Simulation summary

1. MnP-type IrSi, isolated Rh solute atom: DFT (r2SCAN) enthalpy of solution of Rh -1.16 eV, E_sol(Rh) at the solubility limit -0.01 eV, change in supercell volume due to one Rh atom -0.6 Å3, binding energy between a vacancy and a solute Rh atom -0.10 eV
2. Nb3B4 (space group Immm), isolated Rh solute atom: DFT (r2SCAN) enthalpy of solution of Rh 0.52 eV, E_sol(Rh) at the solubility limit 0.90 eV, change in supercell volume due to one Rh atom -2.4 Å3
3. Hf6ScN8 (space group Fm-3m), isolated Rh solute atom: DFT (r2SCAN) enthalpy of solution of Rh 1.30 eV, E_sol(Rh) at the solubility limit 1.74 eV, change in supercell volume due to one Rh atom -2.8 Å3
4. Mn3FeSi4 (space group R3), dilute Rh solute: DFT (r2SCAN) enthalpy of solution of Rh -1.39 eV, E_sol(Rh) at the solubility limit 0.16 eV, change in supercell volume due to one Rh atom 4.7 Å3
5. Ga4Fe3V9 (space group Pm), isolated Rh solute atom: DFT (r2SCAN) enthalpy of solution of Rh -1.42 eV, E_sol(Rh) at the solubility limit -0.21 eV, change in supercell volume due to one Rh atom 1.9 Å3
6. V2TaC2 (space group R-3m), isolated Rh solute atom: DFT (r2SCAN) enthalpy of solution of Rh 0.69 eV, E_sol(Rh) at the solubility limit 1.38 eV, change in supercell volume due to one Rh atom 9.7 Å3